DFT results

We ran PBEsol on a neutral Se-on-Te antisite (6-fold site) in a sheet of Sc2SeTe2 (35-atom cell) (remark: doubtful) and found that its electron affinity χ is 4.8 eV.
We ran LDA on Hf4CN3 [Pm-3m] and found that its density ρ is 14.06 g/cm3, its nearest-neighbor distance averaged over all atoms is 2.246 Å, its cell length a is 4.493 Å, its avg. distance from N to its 6 NNs is 2.246 Å and its avg. distance from C to its 6 NNs is 2.246 Å.
When the (111) surface of Pt3Al [Pm-3m] (8.9 Å film) is calculated with PBEsol, the density of electronic states g(E) within roughly 0.2 eV on either side of the Fermi level is 0.889 states/eV per atom.
When Ba2TiSnO6 [Fm-3m, No. 225] is calculated with r2SCAN, the atomic volume is 13 Å^3/atom.
We ran PBEsol on the (010) surface of PtNiSi2 [Pmc21] (17.4 Å film) and found that its nearest-neighbor distance averaged over all atoms is 2.316 Å, its height difference between the highest and lowest nuclei in the film is 16.03 Å and its shortest interatomic distance d_min is 2.263 Å.
When Co substituting for Ni (site 3 of 4) in Ni4GeSi3 [Pm] (1 in 16) is calculated with PBEsol, the density of electronic states g(E) within roughly 0.4 eV on either side of the Fermi level is 0.288 states/eV per atom.
We ran PBE on a (110) slab of Nb4TiN5 [I4/mmm, No. 139] (6.6 Å thick layer) and found that its E_surf is 1.3 J/m².
When a neutral vacant silicon site (Va(Si)) (site 4 of 4) in GeSi2N4 [Pm, No. 6] (supercell size: 28 atoms) is calculated with PBEsol (remark: doubtful: the moment doesn't fit the electron count, so bands are partly filled on this k-mesh), the theoretical max. energy gap near EF is 2.929 eV and the theoretical ε(lowest unoccupied) − ε(highest occupied) is 0.000 eV.